DFT (r2SCAN) predicts that the (310) surface of HfZr4N (space group C2/c) has a surface energy σ of 2.03 J/m2.

DFT (r2SCAN) predicts that the Ti3MoIr2(01-12) surface (space group P-3m1) has a surface energy σ of 2.78 J/m2.

DFT (r2SCAN) gives the (013) surface of Tb2Co2Al (space group Immm) a surface energy σ of 1.39 J/m2.

DFT (r2SCAN) gives the (112) surface of SnSiSe4 (space group I-4) a surface energy σ of 0.44 J/m2.

DFT (r2SCAN) gives the ZrZnGa2(1 0 0) surface (space group P4/mmm) a surface energy σ of 1.45 J/m2.

DFT (r2SCAN) gives the CaHgO2(01-12) surface (space group R-3m) a surface energy σ of 0.48 J/m2.

DFT (r2SCAN) gives the V-phase Ti4Ni4Si7(1 0 0) surface (NM calculation) a surface energy σ of 1.98 J/m2.

DFT (r2SCAN) gives the fcc praseodymium(1 1 1) surface a surface energy σ of 0.83 J/m2.

DFT (r2SCAN) gives the Cu2GeTeS2(1 0 0) surface (space group Cc) a surface energy σ of 0.36 J/m2.

DFT (r2SCAN) gives the (001) surface of Ni6Cd2CN (space group P4/mmm) (no spin) a surface energy σ of 1.42 J/m2.

r2SCAN+rVV10 predicts that the RhCd12As23(1 0 1) surface (space group P1) (remark: may be polar) has a surface energy σ of 0.70 J/m2.

DFT (r2SCAN) gives the (110) surface of La8TiIr24Ga15 (space group Cmm2) a surface energy σ of 1.59 J/m2.

DFT (r2SCAN) predicts that the AgBiPtS2(1 0 0) surface (space group Cmc2_1) has a surface energy σ of 0.43 J/m2.

DFT (r2SCAN) gives the CuCdGaS3(5 1 -2) surface (space group Cm) a surface energy σ of 0.50 J/m2.

DFT (r2SCAN) gives the CuCdAlS3(1 1 -2) surface (space group Cm) a surface energy σ of 0.57 J/m2.

r2SCAN+D4 predicts that the niobium trisulfide-HP(2 0 -1) surface (space group P2_1/m) has a surface energy σ of 0.28 J/m2.

r2SCAN+rVV10 gives the ordered ZnSe0.5S0.5(1 1 0) surface (space group P-4m2) a surface energy σ of 0.80 J/m2.

DFT (r2SCAN) gives the Zr2Se2S(1 3 1) surface (space group C2/m) a surface energy σ of 0.58 J/m2.

DFT (r2SCAN) gives the K2P3(0 1 1) surface (space group Fddd) a surface energy σ of 0.20 J/m2.

DFT (r2SCAN) gives the La2IrCu3(1 0 1) surface (space group Fmmm) a surface energy σ of 1.10 J/m2.

DFT (r2SCAN) predicts that the Ti8CN4(1 0 0) surface (space group P-4m2) has a surface energy σ of 1.83 J/m2.

DFT (r2SCAN) predicts that the Ca2MnSi2O7(2 2 1) surface (space group P-42_1m) has a surface energy σ of 1.11 J/m2.

DFT (r2SCAN) gives the MnGa2F6(0 1 1) surface (space group Pnma) a surface energy σ of 0.37 J/m2.

DFT (r2SCAN) gives the Sc2Mn3Ir(0 1 0) surface (space group C2/m) a surface energy σ of 1.86 J/m2.